{"compound": "amorphous SiO2 with 4.1 OH per nm²", "system": "reaction O-H* + SiH2(NEt2)2 → O-SiH(NEt2)2* + H2 (SiH2(NEt2)2 = bis(diethylamino)silane), 1.45 nm² cell", "method": "r2SCAN+rVV10", "remark": "this method missed its lab check on barriers; one patch of a glass that a learned potential made; the slab has a lower form", "transition-state energy referenced to the reactants at infinite separation [eV]": 0.21}
{"compound": "gaseous Hf(OiPr)3", "system": "name: triisopropoxohafnium", "method": "binary-encounter-Bethe (BEB) theory on Hartree-Fock orbitals with an ωB97M-V threshold", "remark": "not checked against measurements; Hartree-Fock's electronic state may differ from DFT's", "electron-impact total ionization cross section (TICS) at 8 eV [Å²]": 0.565, "electron-impact total ionization cross section (TICS) at 10 eV [Å²]": 1.05, "electron-impact total ionization cross section (TICS) at 12 eV [Å²]": 1.60, "electron-impact total ionization cross section (TICS) at 15 eV [Å²]": 3.90, "electron-impact total ionization cross section (TICS) at 20 eV [Å²]": 10.5, "electron-impact total ionization cross section (TICS) at 30 eV [Å²]": 20.7}
{"compound": "O on N's site in a stack of monoclinic HfO2(010) between TiN(001) electrodes with 3.7 more O per nm²", "system": "4.2 Å inside the electrode from interface 1, at a site bonded to 6 Ti, 9.4×10¹³ per cm²", "method": "HSE06 hybrid DFT", "remark": "one site in one model", "net atomic charge of O from Bader analysis [e]": -1.50}
{"compound": "a-InZnO (In:Zn = 5:1)", "system": "In atom (bonded to 5 O and 1 H; to 6 O without the defect; 2.31 Å from the defect) at an O vacancy holding one H (charge +1; as H on metal; the missing O was bonded to 3 In and 1 Zn; nearest metals In at 2.0 Å, Zn at 2.5 Å, In at 2.6 Å, In at 2.8 Å and In at 3.0 Å)", "method": "HSE06 on r2SCAN geometries", "remark": "such values missed their lab check, which had only other elements; a learned potential made the glass; the sign means little, as η is near 1", "quadrupole coupling constant C_Q of ¹¹⁵In [MHz]": 164}
{"compound": "ceria (cerium(IV) oxide)", "system": "interstitial H (H_i)", "method": "HSE06 hybrid DFT", "remark": "r2SCAN misplaces the host's 4f levels; the host's gap may be too narrow; not checked against measurements", "E(+/0) - E_VBM [eV]": 2.92, "E_CBM - E(+/0) [eV]": 0.71}
{"compound": "SiH3I(ads) → SiH2I(ads) + H(ads) on Si-terminated Mo3Si(110)", "method": "rev-vdW-DF2", "remark": "this method missed its lab check; it probably has a faster way to split; the top lies below the separated reactants or products", "reaction barrier measured from the adsorbed reactant [eV]": 0.14, "transition-state energy relative to the gas-phase reactant [eV]": -1.59}
{"compound": "perovskite CaTiO3 with 1 Y for Ti and 1 interstitial H in 8 formula units", "system": "lowest arrangement found, stress-free, space group P1", "method": "HSE06 on r2SCAN+rVV10 geometries", "remark": "not checked against measurements", "computed energy band gap [eV]": 4.14}
{"compound": "SiBrCl adsorbed on Si-terminated NbSi2(10-12)", "method": "rev-vdW-DF2", "total net Bader charge summed over the adsorbate atoms [e]": -0.33, "work function change upon adsorption at one adsorbate per 1.53 nm² [eV]": -0.02, "wavenumber of the stiffest harmonic adsorbate mode [cm⁻¹]": 525}
{"compound": "decomposition of adsorbed Ir(CH2CHCH2)(CH2CCH2) to adsorbed Ir(CH2CHCH2) and adsorbed CH2CCH2 on the Ir(111) surface", "method": "r2SCAN+rVV10//rev-vdW-DF2", "remark": "the same calculation in rev-vdW-DF2 missed its lab check", "reaction barrier measured from the adsorbed reactant [eV]": 0.36}
{"compound": "the gas-phase reaction Ga(iBu)Cl2 → GaCl2 + iBu", "method": "ωB97M(2)//PBE0-D3(BJ)", "remark": "not checked against measurements", "bond dissociation enthalpy at 298 K [kJ/mol]": 311.6}
{"compound": "Au atom inserted into amorphous Ta4N5", "system": "relaxed from the largest voids, site-averaged", "method": "RPBE on r2SCAN geometries", "remark": "the same calculation in r2SCAN missed its lab check; a learned potential made the glass; the glass settled further at some sites; single hops understate the barrier to diffusion", "lowest hopping barrier (single jump) [eV]": 2.16, "saddle-point solution energy of the lowest-barrier hop vs. bulk Au [eV]": 3.29}
{"compound": "2H-molybdenum(IV) sulfide", "system": "vacancy on the Mo sublattice (VMo), net spin moment: 1 μB for charge -1, 0 μB for charge -2", "method": "HISS", "remark": "the spin is unsure; an unsure charge correction", "total mass-weighted distortion ΔQ (-1/-2) [amu^½ Å]": 0.55, "maximum atomic displacement between charge states -1 and -2 [Å]": 0.02}
{"compound": "gaseous SiF(OMe)", "system": "name: fluoro(methoxo)silicon", "method": "ωB97M-V//ωB97X-D3(BJ)", "remark": "not checked against measurements", "VIE [eV]": 10.20, "IE_ad [eV]": 9.56}
{"compound": "H loss from CHCHC* to give CHCC* and H* on Si-terminated C49-TiSi2(021) (a axis shortest, b axis longest)", "method": "harmonic transition-state theory on optB88-vdW//rev-vdW-DF2", "remark": "the same calculation in rev-vdW-DF2 missed its lab check on barriers; a much lower path may exist", "log10 of the forward rate constant in s⁻¹ at 200 °C": -2.0, "log10 of the forward rate constant in s⁻¹ at 300 °C": 0.7, "log10 of the forward rate constant in s⁻¹ at 400 °C": 2.6, "log10 of the reverse rate constant in s⁻¹ at 300 °C, per site at unit coverages": 2.9}
{"compound": "the reaction NO* → N* + O* on Cu(111)", "method": "optB88-vdW//rev-vdW-DF2", "remark": "not checked against measurements", "energy of reaction with all species adsorbed separately [eV]": -0.20}
{"compound": "dissociation of Ta(NH2)Br5* into Ta(NH)Br5* and H* on N-terminated ε-TaN(10-11)", "method": "harmonic transition-state theory on optB88-vdW//rev-vdW-DF2", "remark": "the same calculation in rev-vdW-DF2 missed its lab check on barriers; a lower path, on which other bonds change too, may exist; the barrier may be far too high, as the path may not begin at the reactant's lowest pose", "log10 of the forward rate constant in s⁻¹ at 200 °C": 4.5, "log10 of the forward rate constant in s⁻¹ at 300 °C": 5.7, "log10 of the forward rate constant in s⁻¹ at 400 °C": 6.6, "log10 of the reverse rate constant in s⁻¹ at 300 °C, per site at unit coverages": -6.9}